First-principles data

compound & space group & case & theory & remark & result \\
\hline
KRbAgAlF₆ & F4̄3m & - & PET-MAD-S 1.6 (machine-learned potential) & - & ΔHf -3.08 eV atom⁻¹ \\
RbCuBr₃ (010) & Pbcn & 12.2-Å-thick slab & DFT-LDA & not the ground state & average DOS within approximately ±0.2 eV of the Fermi level 0.737 states/eV per atom; highest spin moment of any atom 0.000 μB \\
L12 AuAg3 & Pm-3m & (111) surface, 7.2 Å film & DFT (PBE) & - & surface energy γ 0.80 J/m² \\
HfTi₂NbN₄ (010) & C2/m & 7.6-Å-thick slab & DFT (PBEsol) & - & surface energy γ 2.94 J/m² \\
YAlSi (110) & Cmcm & 14.8-Å-thick slab & DFT (PBE) & - & work function Φ 4.01 eV \\
VW3Si8 & Immm & (010) surface, 7.9 Å film & r2SCAN+rVV10 & doubtful: it includes the strain energy of another functional's geometry & surface energy γ 2.78 J/m² \\
ZnPS3 & C2/m & sheet, 1 layer & PBE+D3(BJ) & - & ionization potential 6.01 eV \\
CuGaSSe & Cc & - & PET-OMAD-S (machine-learned potential) & - & bulk modulus B 74 GPa \\
Sc3In2N5 & Immm & - & DFT (PBEsol) & - & harmonic average of the effective mass of holes over crystal directions 0.434 m_0; VRH shear modulus G 122.0 GPa; Hill-averaged Young's modulus 303.9 GPa; Poisson's ratio νH in the Hill approximation 0.246; polycrystalline P-wave velocity 7.678 km s⁻¹ \\
H₂Cd₂O₂BrCl & P3m1 & selenium at the bromine position (SeBr), substitution level 1/4 & DFT (PBEsol) & - & length of lattice vector a 3.665 angstrom; unit cell dimension c 10.59 angstrom; average distance from the dopant site to its 6 nearest neighbors 2.776 angstrom; volume change per atom 0.073 % \\
SiGe₃O₈ & C2 & - & HSE06+D3(BJ) & doubtful: it includes the strain energy of another functional's geometry & enthalpy of mixing ΔH_mix from the P41212 end members SiO₂ and GeO₂ 4.372 meV per atom \\
NbMo₂ (101̄0) & P3̄m1 & 13.1-Å-thick slab & DFT (PBEsol) & doubtful: the cells may differ in a second way, such as a distortion that only some of them made, so their differences needn't come from the stated change & average nearest-neighbor distance 2.548 angstrom; film thickness measured between the outermost atomic centers 10.85 angstrom; shortest interatomic distance 2.513 angstrom \\